DFT results

- La2PAs (R-3m), (11-20) surface, 6.4 Å film: DFT-HSE06 (remark: doubtful: this k-mesh is coarse for a metal) work function 3.4 eV